Simulation summary

W₃TeSe₈ [R-3m, #166] by r²SCAN+rVV10 (remark: doubtful: the cell and its end members may not have kept one structure) → energy of mixing ΔE_mix (reference states: TeSe₂ and WSe₂, both in space group R-3m) 182.3 meV/atom